First-principles data

trigonal LaZrNbO6 (space group P-31c) was studied in r2SCAN meta-GGA, where its C33 equals 147.4 GPa, its C44 equals 54.51 GPa, its Voigt-Reuss-Hill Poisson ratio ν_VRH equals 0.324, its polycrystalline P-wave velocity equals 6.322 km/s, its transverse sound velocity vt of the polycrystalline aggregate equals 3.224 km/s and its Debye temperature derived from elastic moduli equals 442.0 K. hexagonal La6CoSn2 (space group P-62m) was studied in DFT (PBEsol), where its C33 equals 63.59 GPa, its C44 equals 19.90 GPa, its Voigt-Reuss-Hill Poisson ratio ν_VRH equals 0.344, its polycrystalline P-wave velocity equals 3.201 km/s, its transverse sound velocity vt of the polycrystalline aggregate equals 1.563 km/s and its Debye temperature derived from elastic moduli equals 170.1 K. Within PBEsol+D3, trigonal boron monosulfide (BS) (space group P-3m1) is found to have a C33 of 42.59 GPa, a C44 of 7.78 GPa and a Voigt-Reuss-Hill Poisson ratio ν_VRH of 0.218. Ti4Si2CN (space group P-3m1) was studied in DFT (PBEsol), where its C33 equals 351.4 GPa, its C44 equals 161.9 GPa, its Voigt-Reuss-Hill Poisson ratio ν_VRH equals 0.227, its polycrystalline P-wave velocity equals 8.736 km/s, its transverse sound velocity vt of the polycrystalline aggregate equals 5.195 km/s and its Debye temperature derived from elastic moduli equals 741.8 K. Within DFT (PBEsol), tetragonal BaAuP (space group I-4m2) is found to have a C33 of 134.6 GPa, a C44 of 26.55 GPa, a Voigt-Reuss-Hill Poisson ratio ν_VRH of 0.298, a polycrystalline P-wave velocity of 3.647 km/s, a transverse sound velocity vt of the polycrystalline aggregate of 1.955 km/s and a Debye temperature derived from elastic moduli of 223.0 K. LaGeNbO6 (space group P-31c) was studied in DFT (PBEsol), where its C33 equals 174.2 GPa, its C44 equals 54.69 GPa, its Voigt-Reuss-Hill Poisson ratio ν_VRH equals 0.336, its polycrystalline P-wave velocity equals 6.255 km/s, its transverse sound velocity vt of the polycrystalline aggregate equals 3.107 km/s and its Debye temperature derived from elastic moduli equals 440.3 K. Within r2SCAN meta-GGA, rhombohedral Ta2W3Ti2 (space group R-3m) (cell parameters taken from Ta2W3Mo2) is found to have a C33 of 307.8 GPa, a C44 of 61.88 GPa, a Voigt-Reuss-Hill Poisson ratio ν_VRH of 0.363, a polycrystalline P-wave velocity of 4.629 km/s, a transverse sound velocity vt of the polycrystalline aggregate of 2.144 km/s and a Debye temperature derived from elastic moduli of 283.5 K. Within DFT (PBEsol), Ruddlesden-Popper Ba2ZrO4 is found to have a C33 of 204.2 GPa, a C44 of 44.84 GPa, a Voigt-Reuss-Hill Poisson ratio ν_VRH of 0.286, a polycrystalline P-wave velocity of 5.684 km/s, a transverse sound velocity vt of the polycrystalline aggregate of 3.113 km/s and a Debye temperature derived from elastic moduli of 404.5 K. hexagonal HfFeAs (space group P-62m) (cell parameters taken from NbFeAs) was studied in r2SCAN meta-GGA (remark: doubtful: it relaxed to a cell whose proportions differ from the given one's by over 8%), where its C33 equals 299.2 GPa, its C44 equals 129.1 GPa, its Voigt-Reuss-Hill Poisson ratio ν_VRH equals 0.339, its polycrystalline P-wave velocity equals 5.003 km/s, its transverse sound velocity vt of the polycrystalline aggregate equals 2.471 km/s and its Debye temperature derived from elastic moduli equals 338.3 K. hexagonal boron(III) bromide (BBr3) (space group P63/m) (at p = 8 GPa) was studied in rev-vdW-DF2, where its C33 equals 77.87 GPa, its C44 equals 15.46 GPa and its Voigt-Reuss-Hill Poisson ratio ν_VRH equals 0.290. Within DFT (PBEsol), Nb4CrCuB4 (space group P4/m) is found to have a C33 of 453.3 GPa, a C44 of 226.1 GPa, a Voigt-Reuss-Hill Poisson ratio ν_VRH of 0.226, a polycrystalline P-wave velocity of 8.001 km/s, a transverse sound velocity vt of the polycrystalline aggregate of 4.760 km/s and a Debye temperature derived from elastic moduli of 700.5 K. rhombohedral NiHgF6 (space group R-3) was studied in r2SCAN meta-GGA, where its C33 equals 73.83 GPa, its C44 equals 25.72 GPa, its Voigt-Reuss-Hill Poisson ratio ν_VRH equals 0.341, its polycrystalline P-wave velocity equals 3.149 km/s, its transverse sound velocity vt of the polycrystalline aggregate equals 1.548 km/s and its Debye temperature derived from elastic moduli equals 222.7 K. tetragonal Zn2SiTe4 (space group I-42m) was studied in r2SCAN meta-GGA, where its C33 equals 50.50 GPa, its C44 equals 31.17 GPa, its Voigt-Reuss-Hill Poisson ratio ν_VRH equals 0.248, its polycrystalline P-wave velocity equals 3.405 km/s, its transverse sound velocity vt of the polycrystalline aggregate equals 1.970 km/s and its Debye temperature derived from elastic moduli equals 208.9 K. Within DFT-LDA, Ba2GeTe3 (space group P-3m1) (on the lattice of Ba2SnTe3) is found to have a C33 of 57.98 GPa, a C44 of 31.79 GPa, a Voigt-Reuss-Hill Poisson ratio ν_VRH of 0.260, a polycrystalline P-wave velocity of 3.395 km/s, a transverse sound velocity vt of the polycrystalline aggregate of 1.933 km/s and a Debye temperature derived from elastic moduli of 191.8 K. Within DFT (PBEsol), rhombohedral ScGaMgO4 (space group R3m) is found to have a C33 of 239.3 GPa, a C44 of 73.43 GPa, a Voigt-Reuss-Hill Poisson ratio ν_VRH of 0.322, a polycrystalline P-wave velocity of 7.752 km/s, a transverse sound velocity vt of the polycrystalline aggregate of 3.977 km/s and a Debye temperature derived from elastic moduli of 591.9 K. Within DFT (PBEsol), rhombohedral NaSc2SbO6 (space group R3) (cell parameters taken from NaSc2BiO6) is found to have a C33 of 175.3 GPa, a C44 of 50.56 GPa, a Voigt-Reuss-Hill Poisson ratio ν_VRH of 0.267, a polycrystalline P-wave velocity of 6.491 km/s, a transverse sound velocity vt of the polycrystalline aggregate of 3.661 km/s and a Debye temperature derived from elastic moduli of 519.1 K. hexagonal La2AsTe (space group P63/mmc) was studied in DFT (PBEsol), where its C33 equals 108.7 GPa, its C44 equals 51.46 GPa, its Voigt-Reuss-Hill Poisson ratio ν_VRH equals 0.279, its polycrystalline P-wave velocity equals 4.145 km/s, its transverse sound velocity vt of the polycrystalline aggregate equals 2.294 km/s and its Debye temperature derived from elastic moduli equals 242.5 K. hexagonal W3Te4 (space group P63/m) was studied in DFT-LDA, where its C33 equals 155.1 GPa, its C44 equals 62.34 GPa, its Voigt-Reuss-Hill Poisson ratio ν_VRH equals 0.227, its polycrystalline P-wave velocity equals 3.586 km/s, its transverse sound velocity vt of the polycrystalline aggregate equals 2.131 km/s and its Debye temperature derived from elastic moduli equals 247.6 K. rhombohedral Zn2GaBiO6 (space group R3) was studied in DFT (PBEsol), where its C33 equals 234.3 GPa, its C44 equals 58.89 GPa, its Voigt-Reuss-Hill Poisson ratio ν_VRH equals 0.328, its polycrystalline P-wave velocity equals 5.872 km/s, its transverse sound velocity vt of the polycrystalline aggregate equals 2.969 km/s and its Debye temperature derived from elastic moduli equals 444.1 K. Within DFT (PBEsol), tetragonal Mo3Al4 (space group I4/mmm) is found to have a C33 of 243.5 GPa, a C44 of 116.7 GPa and a Voigt-Reuss-Hill Poisson ratio ν_VRH of 0.307. Within DFT (PBEsol), tetragonal ordered TiFeRhIn0.5Al0.5 (space group P-4m2) is found to have a C33 of 332.8 GPa, a C44 of 111.8 GPa, a Voigt-Reuss-Hill Poisson ratio ν_VRH of 0.280, a polycrystalline P-wave velocity of 6.386 km/s, a transverse sound velocity vt of the polycrystalline aggregate of 3.529 km/s and a Debye temperature derived from elastic moduli of 490.7 K. YRhH6 (space group R-3m) was studied in DFT (PBEsol), where its C33 equals 130.0 GPa, its C44 equals 42.86 GPa, its Voigt-Reuss-Hill Poisson ratio ν_VRH equals 0.248, its polycrystalline P-wave velocity equals 5.396 km/s, its transverse sound velocity vt of the polycrystalline aggregate equals 3.124 km/s and its Debye temperature derived from elastic moduli equals 519.2 K. tetragonal MnAl2 (space group P4/mmm) (cell parameters taken from MnGa2) was studied in r2SCAN meta-GGA (remark: doubtful), where its C33 equals 329.8 GPa. Within DFT (PBEsol), hexagonal molybdic anhydride (MoO3) (space group P63) is found to have a C33 of 197.2 GPa, a C44 of 55.09 GPa, a Voigt-Reuss-Hill Poisson ratio ν_VRH of 0.209, a polycrystalline P-wave velocity of 5.599 km/s, a transverse sound velocity vt of the polycrystalline aggregate of 3.394 km/s and a Debye temperature derived from elastic moduli of 486.1 K. Experimentally, MoO3 (Pnma) has a Debye temperature of 340 K (calorimetric, specific heat).